Computed values

1. Ce₃InNiPt₂Sn₂ [#38]: r2SCAN density of states at the Fermi level 0.81 per eV per atom
2. CaLa₅Pt₆ [#71]: r2SCAN absorptive part of the interband relative permittivity at 3 eV 12, absorptive part of the interband relative permittivity at 5 eV 12
3. Al₄CoRh₂ [#123]: r2SCAN heat of formation -0.80 eV per atom
4. BaCa2Ag2In2 [R-3m]: r2SCAN NN Ag–In separation 2.83 Å, NN Ca–In separation 3.20 Å, NN Ba–Ag separation 3.76 Å
5. La₄O₂₂Si₄Ti₅ [#12]: r2SCAN+U shifted to the HSE06 gap refractive index in the long-wavelength limit 2.20, electronic dielectric constant 4.83, refractive index at a wavelength of 589 nm 1.86, birefringence in the long-wavelength limit 0.427, Δn(589 nm) 0.397, optical absorption edge at 1 μm⁻¹ (direct transitions only) 1.16 eV
6. LaPS4 [P21/m]: r2SCAN+rVV10 heat of formation -1.26 eV per atom
7. lanthanum(III) selenite (La₂(SeO₃)₃) [#62]: r2SCAN bandgap pressure coefficient α_P -3.9 meV/GPa, calculated ∂E_g/∂(ln V) 0.24 eV, calculated rate of change of the minimum vertical gap with the natural logarithm of volume 0.38 eV, K 61.1 GPa
8. BrHRb₂S [#11]: r2SCAN+rVV10 number of 4p electrons per bromine atom in filled states 5.8, mean energy of the filled bromine 4p states measured from the valence band edge -1.35 eV
9. GeLi₃NaO₄ [#88]: r2SCAN ΔE(VB1–VB2) 0.00 eV
10. C40 tantalum disilicide [#181]: r2SCAN number of 5d electrons per tantalum atom in filled states 4.4, occupied Ta 5d band center relative to the Fermi level -3.18 eV, number of 3p electrons per silicon atom in filled states 2.7, occupied Si 3p band center relative to the Fermi level -4.63 eV
11. LaMgAgSn2 [I-4m2]: r2SCAN absorptive part of the interband relative permittivity at 0.5 eV 44, absorptive part of the interband relative permittivity at 0.75 eV 23, absorptive part of the interband relative permittivity at 1 eV 17, absorptive part of the interband relative permittivity at 1.25 eV 18, absorptive part of the interband relative permittivity at 1.5 eV 16, absorptive part of the interband relative permittivity at 2 eV 19
12. Cu₂NTa₃ [#213]: r2SCAN volume 13.5 Å³ per atom
13. CsHBrF [Pm]: r2SCAN+rVV10 principal EFG component V_zz at the Cs site -1.92 ×10²¹ V/m², EFG asymmetry parameter η at the Cs site 0.70, magnitude of the Cs quadrupole coupling constant 0.159 MHz, highest nuclear quadrupole resonance frequency of cesium 0.032 MHz, principal EFG component V_zz at the H site 2.62 ×10²¹ V/m², EFG asymmetry parameter η at the H site 0.01
14. Ca₃GaIn [#63]: r2SCAN number of 5s electrons per indium atom in filled states 1.6, occupied In 5s band center relative to the Fermi level -5.35 eV, number of 5p electrons per indium atom in filled states 3.0, occupied In 5p band center relative to the Fermi level -1.49 eV, number of 4s electrons per gallium atom in filled states 1.7, occupied Ga 4s band center relative to the Fermi level -5.78 eV
15. Mg2PtZn [I-4m2]: r2SCAN absorptive part of the interband relative permittivity at 0.5 eV 19, absorptive part of the interband relative permittivity at 0.75 eV 16, absorptive part of the interband relative permittivity at 1 eV 20, absorptive part of the interband relative permittivity at 1.25 eV 16, absorptive part of the interband relative permittivity at 1.5 eV 21, absorptive part of the interband relative permittivity at 2 eV 24
16. Au₂Cd₂CuInY₃ [#38]: r2SCAN NN Cu–In separation 2.68 Å, NN Cu–Cd separation 2.70 Å, NN Au–Cd separation 2.96 Å, NN Y–Au separation 3.01 Å
17. Br₅ClCs₂V [#42]: r2SCAN+U+rVV10 μ_0M_s 0.040 T
18. Ba₄NPt [#12]: r2SCAN+rVV10 number of 5p electrons per barium atom in filled states 6.0, occupied Ba 5p band center relative to the Fermi level -14.03 eV, number of 5d electrons per platinum atom in filled states 9.5, occupied Pt 5d band center relative to the Fermi level -3.26 eV, number of 2p electrons per nitrogen atom in filled states 4.7, occupied N 2p band center relative to the Fermi level -1.90 eV
19. CrNi₂Se₆ [#12]: r2SCAN+rVV10 number of 3d electrons per nickel atom in filled states 8.6, occupied Ni 3d band center relative to the Fermi level -2.86 eV, number of 3d electrons per chromium atom in filled states 4.8, occupied Cr 3d band center relative to the Fermi level -2.10 eV, number of 4p electrons per selenium atom in filled states 4.4, occupied Se 4p band center relative to the Fermi level -3.21 eV
20. N₂Zr₅ [#15]: r2SCAN mean interband ε″ (800–2500 nm) 38
21. CaNi₄Sb₁₂ [#204]: r2SCAN absorptive part of the interband relative permittivity at 0.5 eV 98, absorptive part of the interband relative permittivity at 0.75 eV 52, absorptive part of the interband relative permittivity at 1 eV 34, absorptive part of the interband relative permittivity at 1.25 eV 31, absorptive part of the interband relative permittivity at 1.5 eV 30, absorptive part of the interband relative permittivity at 2 eV 24
22. Ru₂Y₅ [#15]: r2SCAN free-carrier plasma frequency 1.82 eV, v_F,rms 2.06 ×10⁵ m/s, bulk resistivity × electron mean free path 33.2 ×10⁻¹⁶ Ω m², minimum unscreened plasma frequency 1.57 eV, maximum plasma frequency 1.98 eV, ρ × λ (best axis) 29.3 ×10⁻¹⁶ Ω m²
23. Hf₂Ir₃Mg₂ [#166]: r2SCAN bulk modulus K 136 GPa
24. (NH4)3Ta2(NH)3Cl7 [Cmcm]: r2SCAN+rVV10 cohesive energy E_c including the spin-orbit interaction 3.76 eV per atom